ordered Si0.5Ge0.5 in Ama2, shear strain of +3% between the [001] and [010] directions by GFN1-xTB (tight binding) => min. optical phonon freq. at Γ (imag. as negative) 58.83 cm-1
CuF in P63mc by PET-OMAD-S (machine-learned potential) => min. optical phonon freq. at Γ (imag. as negative) -48.87 cm-1
wurtzite HgTe in P63mc, -0.75% biaxial strain in the (11-20) plane by PET-MAD-S 1.6+D3(BJ) (machine-learned potential) => min. optical phonon freq. at Γ (imag. as negative) 17.43 cm-1
Ni2PAsS2 in P21 by PET-OMat-S (machine-learned potential) => min. optical phonon freq. at Γ (imag. as negative) 120.9 cm-1
Ga2AlAs2Sb in P3m1, +1.5% uniaxial strain along [11-20] by r²SCAN => min. optical phonon freq. at Γ (imag. as negative) 49.99 cm-1
ordered MgS0.5Se0.5 in P4/mmm, +1.5% [110] uniaxial strain by MACE-MPA-0 (machine-learned potential) => min. optical phonon freq. at Γ (imag. as negative) 79.02 cm-1
Mn2SeTe in P-4m2 by MACE-MPA-0 (machine-learned potential) (remark: not the ground state) => min. optical phonon freq. at Γ (imag. as negative) 57.47 cm-1
Pb3ZrTi2O9 in Cmm2 by GGA-PBE => min. optical phonon freq. at Γ (imag. as negative) 52.46 cm-1
LuSc2N3 in P-3m1 by PET-OMat-S (machine-learned potential) => min. optical phonon freq. at Γ (imag. as negative) 125.3 cm-1
Sr3InNbO7 in I4mm by SevenNet-l3i5 (machine-learned potential) => min. optical phonon freq. at Γ (imag. as negative) -142.3 cm-1
wurtzite SiC by GGA-PBE => min. optical phonon freq. at Γ (imag. as negative) 257.2 cm-1
GeI4 in P-43m, on the lattice of SnI4 by rev-vdW-DF2 => min. optical phonon freq. at Γ (imag. as negative) 40.76 cm-1
δ′-NbN in P63/mmc by GGA-PBE => min. optical phonon freq. at Γ (imag. as negative) 167.1 cm-1
ordered Mg0.5Zn0.5Se0.5Te0.5 in Pmm2 by GGA-PBEsol => min. optical phonon freq. at Γ (imag. as negative) 54.35 cm-1
ZrN in P63/mmc, -3% uniaxial strain along [1-100] by PW91 => min. optical phonon freq. at Γ (imag. as negative) 169.9 cm-1
ordered Ta0.5Nb0.5P in P-6m2, under 16 GPa pressure by r2SCAN+rVV10 => min. optical phonon freq. at Γ (imag. as negative) 205.3 cm-1